- Pd7BiAs2 (space group I4/mmm, no. 139): DFT-r2SCAN magnetic moment per atom 0.0 Bohr magnetons per atom
- Cu2GeTe2S (space group Imm2, no. 44), (010) slab: DFT-r2SCAN E_vac − E_F 4.9 eV
- MgTiCu (space group P4/nmm), (001) surface: DFT-r2SCAN surface energy γ 0.8 J m⁻²
- Co2Si3P (space group Pn-3m, no. 224): DFT-r2SCAN compression modulus 175 GPa
- Pt3Cd7 (space group R3, no. 146): DFT-r2SCAN magnetic moment per atom 0.0 Bohr magnetons per atom
- CaIr2Be2 (space group C2/m): DFT-r2SCAN magnetic moment per atom 0.0 Bohr magnetons per atom
- Lu2Co(SeO4)2(TeO3)2 (space group P-1, no. 2): r²SCAN+U (remark: the crystal is unstable) reaction energy for O2 evolution -2.73 eV per molecule
- Sr3GaN3 (space group P63/m, no. 176): r²SCAN+rVV10 ρ 4.70 g/cm^3, ΔE vs. competing phases -27 meV per atom, cohesion energy 4.18 eV atom⁻¹; vs experimental value: density 4.616 g/cm³ (hexagonal, 235 K, X-ray density)
- Ni3Sn-type LaAl3 (space group P63/mmc): r²SCAN, from the Fermi surface average plasma frequency 3.51 eV
- SnNbS2 (space group R-3m, no. 166): r²SCAN+rVV10 ρ 5.38 g/cm^3, ΔE vs. competing phases 108 meV per atom, cohesion energy 5.01 eV atom⁻¹, total density of states (TDOS) at E_F 0.58 per eV per atom; vs experimental value: SnNbS2 (P63/mmc): density 5.51 g/cm³ (X-ray density, X-ray powder diffraction)
- TiGe23N32 (space group C2/m, no. 12): r²SCANh calculated E_g (with SOC) 2.93 eV, ρ 6.53 g/cm^3, ΔE vs. competing phases 127 meV per atom
- λ-SmBO3, (112) slab: DFT-r2SCAN surface energy γ 1.0 J m⁻²
- Ba31O30(OH)Br (space group P1, no. 1): PBE0 ΔE vs. competing phases 23 meV per atom
- NaSrSiTe3 (space group C2/m, no. 12): DFT-r2SCAN modulus of rigidity (G) 11 GPa, elastic modulus (E) 28 GPa
- Zr3Pt3Sb4 (space group I-43d): DFT-HSE06 calculated smallest valence-to-conduction band separation at the same k-point 1.37 eV, calculated E_g (with SOC) 1.04 eV
- Ni3Ga2Sn (space group P-6m2, no. 187): DFT-r2SCAN E_f -0.3 eV atom⁻¹